{"formula": "molybdenum monocarbide", "sg": "P6̄m2, no. 187", "case": "(0001) slab, stepped WC-type slab (16.9 Å thick, 5.82 × 5.82 Å cell, 60° between cell vectors), one of its two surfaces, Mo at 1.41 Å depth below the top atom", "xc": "DFT-r2SCAN", "q_Bader [e]": 1.05, "shortest molybdenum-carbon distance [Å]": 2.122}
{"formula": "IrSi", "sg": "Pnma", "case": "(100) surface, MnP-type structure, axes b < a < c, 16.6 Å slab, with a stepped cut in a cell of 6.50 × 7.06 Å at 63°, on one of the slab's two faces, for the Ir atom 0.63 Å below the outermost atom", "xc": "DFT-r2SCAN", "q_Bader [e]": -1.26, "shortest iridium-silicon distance [Å]": 2.339}
{"formula": "silicon", "sg": "Fd3̄m, no. 227", "case": "(310) slab, one face of a slab cut with steps, 18.1 Å thick, lateral cell 10.18 by 10.18 Å, included angle 115°, Si lying 0.14 Å under that face's outermost atom", "xc": "DFT-r2SCAN", "q_Bader [e]": 0.21, "minimum Si-Si distance [Å]": 2.43}
{"formula": "Bi", "sg": "R-3m", "case": "(10-11) surface, A7 structure, 18.7 Å slab, with a stepped cut in a cell of 9.06 × 9.80 Å at 62°, on one of the slab's two faces, for the Bi atom 1.41 Å below the outermost atom", "xc": "DFT-r2SCAN", "remark": "may depend on the slab's thickness", "q_Bader [e]": 0.00, "minimum Bi-Bi distance [Å]": 3.044}